First-principles data

| Crystal | Space group | Case | Theory | Remark | Result |
|---|---|---|---|---|---|
| reaction NbCp(CO)4(g) + 11/3 SiH2I2(g) → NbSi2(s) + 5/3 SiI4(g) + 5/3 CH3CCH(g) + 4 CO(g) + 5/2 H2(g) + 2/3 HI(g) | - | - | optB88-vdW//rev-vdW-DF2 | this method missed its lab check, putting depositions too far uphill | electronic reaction energy 4.84 eV; reaction free energy with each gas at 1 bar (200 °C) 0.90 eV; reaction free energy with each gas at 1 bar (300 °C) 0.15 eV; reaction free energy with each gas at 1 bar (400 °C) -0.60 eV |
| gas-phase ion-pair formation e⁻ + Rh(C5Me5)(CO) → Rh(C5Me5)⁻ + CO⁺ + e⁻ | - | - | r2SCAN-D4//ωB97X-D3(BJ) | not checked against measurements; a ground state's spin is unsure | thermochemical threshold energy at 0 K 15.58 eV |
| gas-phase dissociative ionization e⁻ + MoO(acac) → Mo(acac) + O⁺ + 2 e⁻ | - | acac: acetylacetonato | ωB97M-V//ωB97X-D3(BJ) | not checked against measurements; a ground state's spin is unsure | thermochemical threshold energy at 0 K 20.92 eV |
| amorphous SiO2 surface with an OH density of 4.1 nm⁻² | - | H2 adsorbed on a full inhibitor layer of HCOOH (bound by HCOOH + OH* → CHO2* + H2O; 4.1 per nm²), cell footprint 1.45 nm² | transition-state theory on optB88-vdW//r2SCAN+rVV10 | r2SCAN+rVV10 missed its lab check on layers' densities and losses; one patch of a glass that a learned potential made; the slab has a lower form | Arrhenius activation energy of molecular desorption (250 °C) 0.04 eV; log10 of the rate constant of molecular desorption in s⁻¹ (150 °C) 12.2; log10 of the rate constant of molecular desorption in s⁻¹ (250 °C) 12.3; log10 of the rate constant of molecular desorption in s⁻¹ (350 °C) 12.4; log10 of the rate constant of molecular desorption in s⁻¹ (450 °C) 12.4 |
| low-density amorphous InGaZnO4 (5.53 g/cm³) | - | Zn atom (bonded to 4 O at 1.93 to 2.09 Å), defect-free quenched configuration #5 | r2SCAN with semicore states | such values missed their lab check; a learned potential made the glass | quadrupole coupling C_Q of ⁶⁷Zn 17.2 MHz |
| Rh | Fm-3m | kink site along a close-packed A-type step edge (square microfacet) on the (111) face, using the kinked (9 7 13) surface without reconstruction, kink separation 6.7 Å, terraces of width 8.9 Å | RPBE on rescaled PBEsol geometries | the same calculation in r2SCAN+rVV10 missed its lab check | kink formation energy 179 meV; mean distance between thermal kinks (estimated at 25 °C for independent kinks) 140 nm; mean distance between thermal kinks (estimated at 200 °C for independent kinks) 11 nm; mean distance between thermal kinks (estimated at 400 °C for independent kinks) 3.2 nm |
| gaseous ReO3Br⁻ | - | doublet, anion of: bromotrioxorhenium | ωB97X-D3(BJ) | - | Hirshfeld charge on the Re atom 0.56 e; least positive Hirshfeld charge on one O atom -0.44 e; most positive Hirshfeld charge on one O atom -0.40 e; Hirshfeld charge on the Br atom -0.30 e; Hirshfeld spin population on the Re atom 0.59; lowest Hirshfeld spin population on one O atom 0.00 |
| β-Si3N4 | P6_3/m | C_i, charge state -2, at the N site coordinated by 3 Si at 1.73–1.74 Å | r2SCAN | such values missed their lab check | initial-state N 1s binding-energy shift from the perfect crystal (one atom 0.8 Å from the defect's centre) -2.00 eV; initial-state N 1s binding-energy shift from the perfect crystal (one atom 2.6 Å from the defect's centre, the lower in value of 2 sorts there) -1.68 eV; initial-state N 1s binding-energy shift from the perfect crystal (one atom 2.6 Å from the defect's centre, the higher in value of 2 sorts there) -1.35 eV; initial-state N 1s binding-energy shift from the perfect crystal (one atom 2.7 Å from the defect's centre) -0.99 eV; initial-state N 1s binding-energy shift from the perfect crystal (one atom 2.8 Å from the defect's centre) -1.56 eV; initial-state N 1s binding-energy shift from the perfect crystal (one atom 3.0 Å from the defect's centre) -2.19 eV |
| SiHI(a) → SiI(a) + H(a) on the Si-terminated (111) face of TiSi2, Strukturbericht C54 | - | - | RPBE//rev-vdW-DF2 | - | activation barrier from the adsorbed reactant 0.52 eV |
| gas-phase reaction HfCl4(PH3) → HfCl4 + PH3 | - | - | a collision-limit estimate on r2SCAN-D4//PBE0-D3(BJ) | not checked against measurements | log10 of an upper bound on the high-pressure rate constant in s⁻¹ (200 °C) 12.6 |
| amorphous Si2N2O functionalized with NH2 at 1.7/nm², OH at 3.4/nm² and NH at 3.4/nm² | - | reaction O-H* + SiH4 → O-SiH3* + H2, cell footprint 1.18 nm² | rev-vdW-DF2//r2SCAN+rVV10 | not checked against measurements; its edge-sharing tetrahedra may be unusually reactive; one patch of a glass that a learned potential made; the gaseous product is hardly bound there; the slab has a lower form | reaction energy (from the separated reactants to the adsorbed products) -0.87 eV |
| N_O in amorphous In-Ga-Zn-O (In:Ga:Zn = 4:1:1) | - | O site, d(In–O) = 2.08, 2.12, 2.13 Å in the defect-free cell | HISS | a learned potential made the glass; not checked against measurements, and a related check on crystals missed; a single hole may be bound too weakly; one site in one model | effective correlation energy U 1.69 eV |
| atomic F adsorbed on W(110), with half a layer of O in threefold hollows (2×1) | - | 0.88 adsorbates per nm² | rev-vdW-DF2 | - | shortest bond from adsorbate F to surface W 2.09 Å |
| cerium-doped tetragonal-phase ZrO2 (P42/nmc), doping level 6.25% of cation sites | - | in-plane lattice fixed to the polar phase's (111) plane at 0% biaxial strain, most stable orientation of this phase, one Zr30Ce2O64 special quasirandom structure | LDA | not checked against measurements | shortest edge of the pseudocubic cell 5.054 Å; middle edge of the pseudocubic cell 5.059 Å; longest edge of the pseudocubic cell 5.147 Å |
| alpha-AlF3 | R-3c | interstitial Zn | DD-RSH-CAM | a further charge may be stable; a lower state may be missing; this method missed its lab check | highest stable charge 2 e; lowest stable charge 0.00 e |
| amorphous In-Ga-O with In:Ga = 3:1 | - | O atom (of a hydroxyl; neighbours In at 2.20 Å (which has 6 O), In at 2.27 Å (6 O), In at 2.37 Å (5 O); H at 0.977 Å; 0.98 Å from the defect) at interstitial H (charge +1; as a hydroxyl; nearest metals In at 2.5 Å, In at 2.7 Å, In at 2.7 Å, In at 2.9 Å and In at 3.2 Å), broadening = 1 eV, energy calibrated to expt. ZnO peak | r2SCAN with half a core hole | such values missed their lab check; a learned potential made the glass | onset of the O K-edge absorption (where the cross-section reaches 0.25 Mb) 533.36 eV; centroid of the O K-edge absorption (over 528 to 548 eV) 539.78 eV; peak energy of the O K-edge absorption (1st of 3 peaks) 538.2 eV; peak energy of the O K-edge absorption (2nd of 3 peaks) 540.6 eV; peak energy of the O K-edge absorption (3rd of 3 peaks) 545.9 eV |